First-principles data

Task: estimate the r²SCAN ΔSCF on r²SCAN+rVV10 geometries result for a surface Ti atom (bonded to 6 O; 1.5 Å below the adsorbate-free surface's top heavy atom) beside the adsorbed product of the step O-H* + Ti(OMe)4 → O-Ti(OMe)3* + MeOH on TiO₂(001) (anatase, hydroxylated, terminal OH at 4.7 nm⁻²) (surface coverage 0.78 nm⁻²) (remark: its lab check passed, but had no case like this; the real surface's full reconstruction is left out; its calibration, in a metal, may not carry over; the product may have lower forms; less sure, as electrons probably drifted into a level that the hole pulls down; less sure for a transition metal in a compound).
Answer: Ti 2p3/2 binding energy (referenced to the vacuum level of the adsorbate-free surface, calibrated to one measured line) 463.53 eV

Task: estimate the PBEsol ΔSCF on r²SCAN+rVV10 geometries result for a surface Ti atom (bonded to H and 7 Si, and to C and Al of the adsorbate; 0.1 Å above the adsorbate-free surface's top heavy atom) beside reacted AlMeCl2 (inserted into a surface bond) on clean C54 TiSi₂(001) surface (surface coverage 0.64 nm⁻²) (remark: its lab check passed, but had no case like this; the thin slab distorts; the surface is metastable, as it has a lower form; its calibration, in a metal, may not carry over; other products may be lower).
Answer: binding energy of the Ti 2p3/2 photoemission line (zero at the Fermi level, calibrated using one measured line) 453.86 eV